compound; symmetry; system; theory; remark; result
zinc-blende SiGe; -; manganese in an interstitial position, an ordered alloy, charge 0, spin 3/2, about C3v symmetry, nucleus: Mn with 4 Si at 2.43 to 2.53 Å and 6 Ge at 2.77 to 2.86 Å, part of the defect and with the most spin; r²SCAN on HSE06 geometries; "not checked against measurements; the ground state is unsure"; quadrupole coupling eQVzz/h of ⁵⁵Mn 24.0 MHz
m-zirconia; -; manganese replacing zirconium, charge 0, spin 3/2, about C1 symmetry, nucleus: Mn with 6 O at 1.84 to 2.16 Å, part of the defect and with the most spin; r²SCAN on HSE06 geometries; not checked against measurements; quadrupole coupling eQVzz/h of ⁵⁵Mn -16.5 MHz
rutile titanium dioxide; P4₂/mnm; manganese replacing titanium, charge 0, spin 3/2, about D2h symmetry, nucleus: Mn with 6 O at 1.90 to 1.93 Å, part of the defect and with the most spin; DD-PBE0 on HSE06 geometries; not checked against measurements; quadrupole coupling eQVzz/h of ⁵⁵Mn 14.3 MHz
gallium nitride; -; fluorine replacing nitrogen next to manganese replacing gallium, charge +2, spin 2, about Cs symmetry, nucleus: Mn with 3 N at 1.90 to 1.92 Å and 1 F at 2.29 Å, part of the defect and with the most spin; HSE; not checked against measurements; "quadrupole coupling eQVzz/h of ⁵⁵Mn -82.3 MHz; field-gradient asymmetry η 0.68"
HfSiO4; I41/amd; Mn on Hf's site, charge -1, spin 2, about C2v symmetry, nucleus: Mn with 6 O at 1.97 to 2.22 Å, part of the defect and with the most spin; DD-PBE0 on HSE06 geometries; not checked against measurements; quadrupole coupling eQVzz/h of ⁵⁵Mn 58.5 MHz
tetragonal strontium titanate; I4/mcm; manganese replacing titanium, charge -1, spin 2, about C1 symmetry, nucleus: Mn with 6 O at 1.92 to 2.10 Å, part of the defect and with the most spin; r²SCAN on HSE06 geometries; "not checked against measurements; some of the distortion may be the host's own"; quadrupole coupling eQVzz/h of ⁵⁵Mn -50.1 MHz